Q: What does LAK on r2SCAN geometries give for rutile GeO2:Ti (P42/mnm) with Ti_Ge on 6.25% of Ge sites, 2.2×10²¹ cm⁻³ (regularly spaced neutral dopants, constrained to the pristine r2SCAN cell, no SO coupling) (remark: not checked against measurements)?
A: The theoretical mean energy of the Ti d level in the gap (above the valence band edge) is 2.93 eV, the theoretical bottom of the Ti d level in the gap (above the valence band edge) is 2.86 eV, the theoretical top of the Ti d level in the gap (above the valence band edge) is 2.98 eV, the filling of the Ti d level in the gap is 0.0 % and the share on Ti of the Ti d level in the gap is 86 %.